First-principles data

With r2SCAN, we obtain for a neutral missing H atom (v_H) in AlSr2O3H in I4mm, tetragonal (35-atom simulation cell) a total spin magnetic moment of the cell of 1 μB and a largest on-site spin moment of 0.040 μB.

With vdW-DF2, we obtain for substitutional Fe on the In site (Fe_In) in hexagonal GaInO3 in P6_3/mmc, hexagonal (on 1 of 6 sublattice sites) a total spin magnetic moment of the cell of 1.001 μB and a largest on-site spin moment of 1.038 μB.

With PBEsol+SOC, we obtain for substitutional Nb on the Cu site (Nb_Cu) in delafossite CuYO2 in R-3m, rhombohedral (x_Nb = 25%) a total spin magnetic moment of the cell of 2 μB and a maximum magnitude of the site-projected orbital moment of 0.002 μB.

Calculations on substitutional Pb on the Al site (Pb_Al) in AlZnSiN3 in P1, triclinic (on 1 of 6 sublattice sites) with PBEsol (remark: doubtful: it relaxed to a cell whose proportions differ from the given one's by over 8%) yield a total spin magnetic moment of the cell of 0.924 μB and a largest on-site spin moment of 0.151 μB.

With r2SCAN, we obtain for substitutional Ga on the Mg site (Ga_Mg) (site 2 of 2) in beta-MoMgO4 (x_Ga = 12.5%) a total spin magnetic moment of the cell of 1 μB.

Calculations on substitutional Ni on the Al site (Ni_Al) (site 4 of 5) in ordered In0.375Al0.625P in R3m, rhombohedral (on 1 of 20 sublattice sites) with r2SCAN (remark: doubtful: the moment doesn't fit the electron count, so bands are partly filled on this k-mesh) yield a total spin magnetic moment of the cell of 2.809 μB and a largest on-site spin moment of 1.359 μB.

With PBEsol, we obtain for substitutional Pb on the Al site (Pb_Al) (site 4 of 5) in ordered In0.375Al0.625N in Cm, monoclinic (on 1 of 10 sublattice sites) (remark: doubtful) a total spin magnetic moment of the cell of 0.107 μB and a largest on-site spin moment of 0.021 μB.

With r2SCAN, we obtain for a neutral As vacancy (next to 3 Al and 1 In) in InAl5As6 in C2 (48-atom cell) a total spin magnetic moment of the cell of 1 μB and a largest on-site spin moment of 0.101 μB.

With HSE06, we obtain for Ag substituting for Cd in Na2YbCdSb2 in Pmc21 (1 in 4) (remark: doubtful; 4f moments left out) a total spin magnetic moment of the cell of 0.000 μB and a largest on-site spin moment of 0.000 μB.

Calculations on a neutral K interstitial in KGeVCl6 in P312 (27-atom cell) with PBEsol yield a total spin magnetic moment of the cell of 7 μB and a largest on-site spin moment of 2.053 μB.

With LDA, we obtain for substitutional Br on the Te site (Br_Te) (next to 3 Bi) in a sheet of BiSbSeTe2 (x_Br = 12.5%) (remark: doubtful) a total spin magnetic moment of the cell of 0.342 μB and a largest on-site spin moment of 0.015 μB.

Calculations on a neutral Cu interstitial in HfZrO4 in I41md (24-atom cell) with PBEsol+U yield a total spin magnetic moment of the cell of 0.970 μB and a largest on-site spin moment of 0.179 μB.

Calculations on substitutional S on the Cl site (S_Cl) (1-fold site) in diaboleite (H4Pb2CuO4Cl2) (on 1 of 4 sublattice sites) with PBEsol yield a total spin magnetic moment of the cell of 3 μB and a largest on-site spin moment of 0.738 μB.

Calculations on neutral antisite Cr on the Al sublattice (Cr_Al) in AlCrMnO4 in Imma, orthorhombic (28-atom simulation cell) with r2SCAN+rVV10 yield a total spin magnetic moment of the cell of 5 μB and a largest on-site spin moment of 4.115 μB.

Calculations on substitutional Br on the Se site (Br_Se) (next to 2 Ag, 3 Ca and 1 Y) in AgYCa2Se4 in P2/m, monoclinic (on 1 of 16 sublattice sites) with SOGGA11 (remark: doubtful) yield a total spin magnetic moment of the cell of 0.352 μB and a largest on-site spin moment of 0.039 μB.

Calculations on a neutral missing P atom (v_P) in Cs2GeP2 in Ibam, orthorhombic (30-atom simulation cell) with PBEsol yield a total spin magnetic moment of the cell of 1 μB and a largest on-site spin moment of 0.127 μB.

Calculations on substitutional Sb on the Zn site (Sb_Zn) (site 3 of 3) in Zn6CdS7 in C2, monoclinic (on 1 of 12 sublattice sites) with BEEF-vdW (remark: doubtful) yield a total spin magnetic moment of the cell of 0.499 μB and a largest on-site spin moment of 0.140 μB.

With r2SCAN, we obtain for a neutral missing Ba atom (v_Ba) (next to 9 O) in CrBa2O3F in P4/nmm, tetragonal (28-atom simulation cell) a total spin magnetic moment of the cell of 10 μB and a largest on-site spin moment of 2.406 μB.

Calculations on substitutional Ge on the N site (Ge_N) in MnCN2 in R-3m, rhombohedral (on 1 of 16 sublattice sites) with AK13 yield a total spin magnetic moment of the cell of 1 μB and a largest on-site spin moment of 4.581 μB.

Calculations on As substituting for Se (next to 1 Cd and 3 Mg) in Mg2Cd3SSe4 in Imm2 (1 in 12) with PBEsol (remark: doubtful: it relaxed to a cell whose proportions differ from the given one's by over 8%) yield a total spin magnetic moment of the cell of 0.671 μB and a largest on-site spin moment of 0.209 μB.

Calculations on substitutional Ga on the Sn site (Ga_Sn) in SnCd2SiO6 in R3, rhombohedral (on 1 of 4 sublattice sites) with LDA yield a total spin magnetic moment of the cell of 1 μB and a largest on-site spin moment of 0.094 μB.

With r2SCAN+rVV10, we obtain for substitutional Al on the Li site (Al_Li) in ferroelectric NbLiO3 in R3c, rhombohedral (on 1 of 8 sublattice sites) a total spin magnetic moment of the cell of 2 μB and a largest on-site spin moment of 0.265 μB.

Calculations on Br substituting for S (site 2 of 3) in NaAlP2S6 in Fdd2 (1 in 24) with r2SCAN yield a total spin magnetic moment of the cell of 1 μB and a largest on-site spin moment of 0.228 μB.

Calculations on substitutional N on the O site (N_O) (next to 2 Ge and 1 Hf) in SnHfGe2O8 in Cmmm, orthorhombic (on 1 of 32 sublattice sites) with LDA yield a total spin magnetic moment of the cell of 1 μB and a largest on-site spin moment of 0.556 μB.

With HSE06, we obtain for N substituting for O (3-fold site) in GdNbO4 in C2/c (1 in 16) (remark: doubtful: the run may have ended in a false, metastable or unconverged electronic or spin state) a total spin magnetic moment of the cell of 29 μB.

With r2SCAN, we obtain for a neutral missing As atom (v_As) (site 3 of 5) in Al6Ga2As5Sb3 in Cm, monoclinic (32-atom simulation cell) (remark: doubtful) a total spin magnetic moment of the cell of 0.333 μB and a largest on-site spin moment of 0.062 μB.

With r2SCAN, we obtain for a neutral missing Rb atom (v_Rb) in ordered Rb0.5Li0.5Cl in P4/nmm, tetragonal (32-atom simulation cell) (remark: doubtful: the moment doesn't fit the electron count, so bands are partly filled on this k-mesh) a total spin magnetic moment of the cell of 0.569 μB and a largest on-site spin moment of 0.048 μB.

With PBEsol, we obtain for substitutional Bi on the Te site (Bi_Te) (site 2 of 3) in ordered ZnS0.25Te0.75 in P3m1, trigonal (on 1 of 12 sublattice sites) (remark: doubtful: the moment doesn't fit the electron count, so bands are partly filled on this k-mesh) a total spin magnetic moment of the cell of 0.559 μB and a largest on-site spin moment of 0.141 μB.

With r2SCAN+rVV10, we obtain for substitutional Ni on the Ag site (Ni_Ag) in AgBC4N4 in P-43m, cubic (on 1 of 4 sublattice sites) a total spin magnetic moment of the cell of 1 μB and a largest on-site spin moment of 1.006 μB.

With HSE06, we obtain for substitutional Cd on the Tl site (Cd_Tl) (9-fold site) in Tl9GdTe6 in I4/m, tetragonal (on 1 of 18 sublattice sites) (remark: doubtful) a total spin magnetic moment of the cell of 14 μB and a largest on-site spin moment of 7.083 μB.

Calculations on Ti substituting for La in La2FeZnO6 in R-3 (1 in 8) with r2SCAN yield a total spin magnetic moment of the cell of 17 μB and a largest on-site spin moment of 3.947 μB.

Calculations on substitutional Cu on the Ga site (Cu_Ga) in orthorhombic perovskite GaLaO3 (on 1 of 8 sublattice sites) with r2SCAN yield a total spin magnetic moment of the cell of 2 μB and a largest on-site spin moment of 1.013 μB.